{"compound": "missing O atom with S added, near the boundary of amorphous Al2O3 on amorphous InGaZnO4", "system": "0.2 Å into the amorphous InGaZnO4 from interface 1", "method": "HSE06 hybrid DFT", "remark": "one site in one model; not checked against measurements", "binding energy (positive if bound) relative to a free S atom (charge +1 before and after) [eV]": 2.67, "binding energy (positive if bound) relative to a free S atom (charge 0 before and after) [eV]": 3.19}